{"compound": "Sr2Zn2GeSn", "space_group": "P-6m2", "system": "Al substituting for Ge, 1 in 4", "method": "optB88-vdW", "remark": "doubtful: it includes the strain energy of another functional's geometry", "substitutional energy [eV]": 0.64}